Simulation summary

- tetragonal SiS2 (space group I-42d), (110) surface, 9.5 Å film: PBE0@PBE computed band gap 4.28 eV
- LaTaO$_{4}$ (lanthanum tantalate) (space group Cmc2$_{1}$, orthorhombic), P$_\text{O}$ (site 3 of 4), on 1 of 16 sublattice sites: PBE0@PBE computed highest occupied to lowest unoccupied eigenvalue gap 2.212 eV, total magnetic moment per cell 1 μB, largest local spin magnetic moment μ$_{spin}$ 0.255 μB
- ordered Ta$_{0.5}$Nb$_{0.5}$N (space group Imm2, orthorhombic): PBEsol (remark: without LO-TO splitting) top zone-centre optical mode 592 cm-1
- ordered SnS$_{1.5}$Se$_{0.5}$ (space group P1, triclinic), Nb$_\text{Sn}$ (site 3 of 4), on 1 of 8 sublattice sites: PBE (remark: doubtful: the moment doesn't fit the electron count, so bands are partly filled on this k-mesh) total magnetic moment per cell 0.556 μB, largest local spin magnetic moment μ$_{spin}$ 0.251 μB
- (11$\bar{2}$0) CrMoCN surface (space group P$\bar{6}$m2, hexagonal), film 5.5 angstroms in thickness: PBEsol (remark: doubtful) γ$_{surf}$ 3.16 J m⁻²
- ordered LiAl$_{0.25}$Ga$_{0.75}$O$_{2}$ (space group C2, monoclinic): MACE-MPA-0 (machine-learned potential) bulk elastic modulus 87 GPa
- (010) MoPt$_{2}$ surface (space group Immm, orthorhombic), film 5.9 angstroms in thickness: EAM (force field) γ$_{surf}$ 2.16 J m⁻²
- (001) ordered Zr$_{0.5}$Ti$_{0.5}$O$_{2}$ surface (space group I4$_{1}$/a, tetragonal), film 7.8 angstroms in thickness: PBE electron affinity χ 4.32 eV
- K$_{2}$AlF$_{5}$ (potassium pentafluoroaluminate) (space group P4/mmm, tetragonal): PBEsol ε$_{s}$ 5.9
- ordered Al$_{0.25}$Ga$_{0.75}$N (space group P3m1, trigonal): PBEsol hole effective mass (harmonic mean over directions) 0.537 m₀
- ordered Ta$_{0.4}$Nb$_{0.6}$N (space group C2, monoclinic): PBE a 10.59 Å, length of lattice vector b 5.118 Å, unit-cell parameter c 4.135 Å, ρ$_{calc}$ 10.79 g/cc, mean nearest-neighbour distance 2.230 Å, interaxial angle β in the conventional cell 102.6 deg
- H2NiO2 (space group P-3m1), N substituting for O, under +0.75% of biaxial strain in the (0001) plane, 16.7% N: HSE06 (remark: doubtful) computed maximum bandgap in the neighbourhood of the Fermi energy 3.049 eV; vs expt.: H2NiO2 (P-3m1): optical gap = 3.7 eV (approximate, p-type, discharged electrode material, optical absorption)
- Si$_{4}$GeC$_{3}$ (space group P$\bar{4}$3m, cubic), Sb$_\text{Si}$, on 1 of 16 sublattice sites: PBEsol electronic density of states near the Fermi level (within about 0.4 eV) 0.061 states/eV per atom
- ordered Zr$_{0.25}$Ti$_{0.75}$O$_{2}$ (space group I$\bar{4}$2m, tetragonal): PBE (remark: doubtful) electron band mass 1.18 m₀
- YScAuGa (space group P$\bar{4}$3m, cubic), La$_\text{Y}$, on 1 of 8 sublattice sites: PBEsol a 6.927 Å, average bond length at the dopant site (8 nearest neighbors) 3.107 Å, change in average atomic volume 1.149 %
- Zn$_{3}$InGaO$_{6}$ (space group R3m, rhombohedral), Ge$_\text{In}$, on 1 of 4 sublattice sites: PBE (remark: doubtful) substitutional energy 1.05 eV
- (11$\bar{2}$0) Al$_{2}$CTe surface (space group R3m, rhombohedral), film 7.3 angstroms in thickness: PBEsol VBM depth below vacuum 4.74 eV
- ordered Al$_{0.25}$In$_{0.75}$P$_{0.5}$As$_{0.25}$Sb$_{0.25}$ (space group Pmm2, orthorhombic): PBEsol mean Al–neighbor distance (4 nearest neighbors) 2.513 Å
- CoNiGeSi (space group Pmn21), (010) surface, 10.6 Å film: PBE electronic density of states near the Fermi level (within about 0.2 eV) 0.789 states/eV per atom
- (001) titanium dioxide-B surface, film 6.3 angstroms in thickness: r²SCAN γ$_{surf}$ 0.62 J m⁻²; vs expt.: TiO2 (rutile, P42/mnm): mean surface energy = 2.2 J/m² (surface enthalpy)
- marcasite-type OsP2 (space group Pnnm), (010) surface, 8.8 Å film: PET-OMAD-S (machine-learned potential) γ$_{surf}$ 2.03 J m⁻²
- CrB (space group Cmcm), (001) surface, 15.9 Å film: PBEsol total magnetic moment per atom 0.11 Bohr magnetons per atom
- (010) Te$_{2}$GeO$_{6}$ surface (space group P2$_{1}$/c, monoclinic), film 10.3 angstroms in thickness: PBEsol γ$_{surf}$ 0.79 J m⁻²
- (10$\bar{1}$0) layered hexagonal aluminum nitride surface, film 17.2 angstroms in thickness: PBEsol+D3(BJ) electron affinity χ 2.71 eV; vs expt.: AlN (phase not stated): electron affinity = 1.9 eV (clean surface, approximate)
- SnSi$_{2}$ (space group Cm, monoclinic): PBEsol mean Si–neighbor distance (4 nearest neighbors) 2.475 Å
- BiAs, (100) film, about 11 Å thick: r²SCAN workfunction 4.37 eV
- B$_{6}$P (boron subphosphide) (space group R$\bar{3}$m, rhombohedral), S$_\text{P}$, on 1 of 4 sublattice sites: PBE total magnetic moment per cell 0.976 μB, largest local spin magnetic moment μ$_{spin}$ 0.259 μB
- (001) ZrNbP surface (space group Pnma, orthorhombic), film 16.5 angstroms in thickness: PBEsol electronic density of states near the Fermi level (within about 0.2 eV) 0.509 states/eV per atom
- TiRuO$_{4}$ (space group P$\bar{4}$2$_{1}$m, tetragonal), N$_\text{O}$ (next to 1 Ru and 2 Ti), 12.5% N doping: AM05 electronic density of states near the Fermi level (within about 0.4 eV) 0.508 states/eV per atom
- ordered CdS$_{0.5}$Se$_{0.25}$Te$_{0.25}$ (space group Pm, monoclinic), Se$_\text{Te}^{0}$, 32-atom host supercell, chemical potentials taken from the elemental phases: r²SCAN defect formation energy -0.56 eV
- RuNiGe$_{2}$ (space group P2$_{1}$, monoclinic): optB86b-vdW computed band gap 0.00 eV
- α-cristobalite SiO2 (space group P41212), neutral O vacancy, 24-atom cell: PBEsol average outward movement of the atoms coordinating the defect site -0.298 Å, maximum displacement of a host atom from its unrelaxed position 0.833 Å